Compound, Space group, Functional, Energy of formation [eV/atom]
Sr15Cu8SnIr8O48, P1, r²SCAN+U, -1.8
tetragonal Sc4GeSe3, "I4/mmm, tetragonal", r²SCAN+rVV10, -1.7
orthorhombic InSr2N, "Cmcm, orthorhombic", r2SCAN, -0.7
orthorhombic Mo2BC (molybdenum borocarbide), "Cmcm, orthorhombic", r2SCAN, -0.3
orthorhombic Zn2Hg3Se4S, "Imm2, orthorhombic", r²SCAN+rVV10, -0.5
orthorhombic Ir5Fe3, "Cmmm, orthorhombic", r2SCAN, -0.1
tetragonal Ga2TeSe2, "I41md, tetragonal", r²SCAN+rVV10, -0.6
Fe5Pt3, P4/mmm, r2SCAN, -0.3
cubic SnCo3B, "Pm-3m, cubic", r2SCAN, 0.0
Cs3ScSe3, P21/c, r2SCAN, -1.6
tetragonal ZrNdSb, "I4/mmm, tetragonal", r²SCAN+rVV10, -1.0
tetragonal Ga8CoHo2, "P4/mmm, tetragonal", r2SCAN, -0.5